DFT results

We ran r2SCAN+rVV10 on the WMo2Se2S12 (0001) surface in P312 (against: water) and found that its semilocal ionisation energy is 5.88 eV and its semilocal electron affinity is 4.18 eV. When the Ca2BeGeSiO7 (001) surface in P2_1 is calculated with r2SCAN+rVV10, the semilocal ionisation energy is 3.46 eV and the semilocal electron affinity is -1.54 eV.